[DFT-r2SCAN] CaLa₂ZrSe₆ in Pnnm: crystal density = 5.57 g/cm^3, formation energy with respect to competing phases = 33 meV atom⁻¹, E_coh = 5.18 eV per atom
[r²SCAN+U] Mg₃NiFe₂Sc₂Mo₄O₁₆ in P2/m: crystal density = 4.98 g/cm^3
[r²SCAN+rVV10] SbSiSe₄ in P-1: crystal density = 4.42 g/cm^3, formation energy with respect to competing phases = 28 meV atom⁻¹, E_coh = 3.42 eV per atom
[r²SCAN+rVV10] Ag₅S₃ in Cmcm: crystal density = 6.68 g/cm^3, formation energy with respect to competing phases = 22 meV atom⁻¹, E_coh = 3.22 eV per atom, DOS(EF) = 0.12 per eV per atom
[r²SCAN+rVV10] BiMoO₄ in I-4m2: crystal density = 6.66 g/cm^3, formation energy with respect to competing phases = 213 meV atom⁻¹, E_coh = 5.00 eV per atom, DOS(EF) = 0.16 per eV per atom
[DFT-r2SCAN] MnFe₂B₂ in Cmmm: crystal density = 6.82 g/cm^3, formation energy with respect to competing phases = 79 meV atom⁻¹, E_coh = 5.24 eV per atom, DOS(EF) = 0.25 per eV per atom
[r²SCAN+U+rVV10] Ca₃Cu₈O₁₁ in Pmmn: crystal density = 5.41 g/cm^3, formation energy with respect to competing phases = 58 meV atom⁻¹
[DFT-r2SCAN] VO2F in P31: crystal density = 3.52 g/cm^3, E_coh = 5.45 eV per atom
[DFT-r2SCAN] Mn₃B in Pnma: crystal density = 6.75 g/cm^3, formation energy with respect to competing phases = 18 meV atom⁻¹, E_coh = 4.19 eV per atom, DOS(EF) = 0.27 per eV per atom
[DFT-r2SCAN] LiBe₃BO₅ in Pmn2₁: crystal density = 2.98 g/cm^3, formation energy with respect to competing phases = 14 meV atom⁻¹, E_coh = 6.13 eV per atom
[DFT-r2SCAN] W₂Ge in P2₁/m: crystal density = 13.22 g/cm^3, formation energy with respect to competing phases = 96 meV atom⁻¹, E_coh = 6.51 eV per atom, DOS(EF) = 0.30 per eV per atom
[DFT-r2SCAN] Co₈Ni₃ in C2/m: crystal density = 9.16 g/cm^3, formation energy with respect to competing phases = 22 meV atom⁻¹, E_coh = 4.71 eV per atom, DOS(EF) = 0.75 per eV per atom
[DFT-r2SCAN] Nb₃Ge₅ in Immm, spin-paired calculation: crystal density = 7.97 g/cm^3, E_coh = 5.13 eV per atom, DOS(EF) = 0.332 per eV per atom
[DFT-r2SCAN] Ca5CAs2 in R-3m: crystal density = 3.14 g/cm^3, formation energy with respect to competing phases = 249 meV atom⁻¹, E_coh = 3.65 eV per atom
[DFT-r2SCAN] Sc₂RhO₅ in C2/m: crystal density = 4.40 g/cm^3, formation energy with respect to competing phases = 180 meV atom⁻¹, E_coh = 6.05 eV per atom, DOS(EF) = 0.12 per eV per atom
[DFT-r2SCAN] Cu₂SiO₅ in P2₁: crystal density = 4.22 g/cm^3, formation energy with respect to competing phases = 152 meV atom⁻¹, E_coh = 4.71 eV per atom